{"formula": "low-cristobalite SiO2(101) carrying 4.9 single (Q³) SiOH groups per 100 Å²", "case": "reaction O-SiH2(NEt2)* + N2H4 → O-SiH2(NHNH2)* + HNEt2 (co-reactant's ligand exchange; following O-H* + SiH2(NEt2)2 → O-SiH2(NEt2)* + HNEt2; the grafted Si is bonded to one O of the surface), cell area 1.63 nm²", "xc": "r2SCAN+rVV10", "outward dipole moment change Δμ per cell after the reaction step, relative to the surface before it, excluding any gas-phase product [e Å]": 0.12}